a-SiO2 with 4.1 surface OH sites per nm², band of the rock of CH3 bonded to N (mixed with the rock of CH3 bonded to C; the lower in wavenumber of 2 such; 3 modes per cell) at the reacting site before the step O-H* + (O)2Hf(NEtMe)2* → (O)3Hf(NEtMe)* + HNEtMe (earlier: Hf(NEtMe)4 binds at O-H and loses NEtMe as HNEtMe, then the grafted group loses NEtMe as HNEtMe to another O-H), cell area 1.5 nm² / PBEsol (remark: not checked against measurements; one small patch, and a learned potential made the glass) / infrared intensity per cell for polarization perpendicular to the surface 5.3 km/mol